Calculated properties

- Nb9MoO25(100) slab [C2], top layer half a plane of O, then NbO: r²SCAN+U E_surf 0.85 J/m2
- TlScMo2O8(10-10) slab [P-3m1], top layer O (out of MoO2), then MoO (out of MoO2) and 2 O: r2SCAN E_surf 0.54 J/m2
- K2Pb(OH)6 [R-3], (11-20) surface, ending in half a plane of H over O, half a plane of H and O: r2SCAN E_surf 0.35 J/m2
- Ce4NS3Cl3(110) slab [Cmc21], top layer S, then 2 Cl: r2SCAN E_surf 0.33 J/m2
- Ca2Zn3Ga(010) slab [Cm], top layer Ca2Zn3Ga, then Ca2Zn3Ga: r2SCAN E_surf 1.03 J/m2
- HP2-SiS2 [P21/c], (111) surface, ending in S over Si and 4 S: r2SCAN E_surf 0.45 J/m2
- 2H delafossite silver cobalt oxide(10-11) slab, top layer half a plane of Co, then O: r²SCAN+U E_surf 1.69 J/m2
- Y3Au2(201) slab [P4/mbm], top layer Au, then Y: r2SCAN E_surf 1.09 J/m2
- Fe3Ga4(110) slab [C2/m], top layer half a plane of Fe, then half a plane of Fe and Ga: r2SCAN E_surf 1.52 J/m2
- Ti5O2(331) slab [C2/c], top layer Ti5O2, then Ti5O2: r2SCAN E_surf 2.23 J/m2
- Li3AuS2 [Ibam], (121) surface, ending in half a plane of Au over Li: r2SCAN E_surf 0.45 J/m2
- Tb3Tl5(110) slab [Cmcm], top layer Tl, then Tb: r2SCAN E_surf 0.85 J/m2
- Sr5In2Bi6(100) slab [Pbam], top layer Bi (out of SrBi), then Sr (out of SrBi2), In, Sr, Bi, SrBi, 2 Bi (out of SrBi2), Sr (out of SrBi) and In: r²SCAN+rVV10 E_surf 0.64 J/m2
- SrNi2Sn2 [P4/nmm], (101) surface, ending in half a plane of Sr over NiSn: r2SCAN E_surf 1.04 J/m2
- smithsonite (zinc carbonate) [R-3c], (10-14) slab, top layer O, then ZnCO: r2SCAN E_surf 0.49 J/m2
- YZrAs(103) slab [I4/mmm], top layer half a plane of Zr, then As: r2SCAN E_surf 1.45 J/m2